First-principles data

According to r2SCAN, Cr_i in amorphous Si₃N₄ (charge state +3, averaged over the lowest-energy site in each cell) (remark: a learned potential made the glass; the guest binds to a flaw of the glass in some cells) has a net atomic charge of Cr from Bader analysis of 1.64 e and a total magnetization of 3 μ_B.
According to r2SCAN, Cr on Nb's site in Nb2N (space group P-31m) has a q_Bader(Cr) of 0.68 e, a local magnetic moment on Cr of 2.47 μ_B, an Ω_rel of -3.5 Å³ and a shortest Cr-N interatomic distance of 2.08 angstrom.
According to r2SCAN, a substitutional chromium impurity at the tantalum site in TaB₂ (space group No. 191) has a q_Bader(Cr) of 1.08 e, a local magnetic moment on Cr of 2.74 μ_B, an Ω_rel of -2.0 Å³, a shortest Cr-B interatomic distance of 2.40 angstrom and a shortest Cr-Ta interatomic distance of 3.09 angstrom.
According to r2SCAN, chromium hopping between interstitial positions in Ta₂C (space group No. 164) has a net atomic charge of Cr from Bader analysis, lowest-energy state of -0.95 e, a magnetic moment of the chromium atom in the minimum-energy configuration of 0 μ_B, a ΔV_rel (ground state) of 15.6 Å³, a nearest chromium-tantalum separation in the lowest-energy state of 2.35 angstrom and a nearest chromium-carbon separation in the lowest-energy state of 2.41 angstrom.
According to r2SCAN, chromium diffusion by exchange with a vacancy in NiSi₂ (space group No. 225) (replacing nickel, with a nickel-site vacancy as its partner) has a Bader charge on Cr at the saddle point of 0.66 e, a magnetic moment of Cr at the transition state of 2.96 μ_B, a saddle-point relaxation volume of 7.5 Å³, a minimum Cr-Si distance at the transition state of 2.30 angstrom and a minimum Cr-Ni distance at the transition state of 2.60 angstrom.
At the r2SCAN level, chromium hopping between interstitial positions in HfC (space group No. 225) shows a net atomic charge of Cr from Bader analysis, lowest-energy state of 0.90 e, a magnetic moment of the chromium atom in the minimum-energy configuration of 0 μ_B, a ΔV_rel (ground state) of 19.9 Å³, a nearest chromium-carbon separation in the lowest-energy state of 1.89 angstrom and a nearest chromium-hafnium separation in the lowest-energy state of 2.39 angstrom.